When the reaction Ir(EtCp)(chd)* + O* → Ir(cyclo[C(CHCH3)CHCHCHCH])(chd)* + OH* on Ir(111) precovered with 5.0 O per nm² (1.61 nm² cell, chd: 1,3-cyclohexadiene) is calculated with RPBE//rev-vdW-DF2 (remark: an adsorbed state may be short-lived), the activation energy relative to the separately adsorbed reactants is 1.34 eV.
When the reaction Mo(CH2CHCH2)Cp(CO)2* + O* → Mo(CH2CHCH2)(CO)2* + cyclo[CH(O)CHCHCHCH]* on Mo(111) is calculated with RPBE//rev-vdW-DF2 (remark: the barrier may be far too high, as the path may not begin at the reactant's lowest pose; only an estimate, as no saddle converged), the activation energy relative to the separately adsorbed reactants is 1.84 eV.
We ran RPBE//rev-vdW-DF2 on the reaction Al(CH3)3Cl* + ZrCpCl2* → Zr(CH3)CpCl2* + Al(CH3)2Cl* on Al-terminated D023-ZrAl3(110) and found that its activation energy relative to the separately adsorbed reactants is 1.41 eV.